First-principles data

Formula, Case, Theory, Remark, ω_harm [cm⁻¹]
a-SiO₂ (4.1 OH/nm²), "band of the antisymmetric Si-O stretch of O bonded to two Si (one mode per cell) at the reacting site before the step O-H* + O-Si(nPr)Cl2* → (O)2Si(nPr)Cl* + HCl (earlier: Si(nPr)Cl3 binds at O-H and loses Cl as HCl), simulation cell of 1.5 nm²", rev-vdW-DF2, "such values missed their lab check in r2SCAN+rVV10; one small patch, and a learned potential made the glass", 1068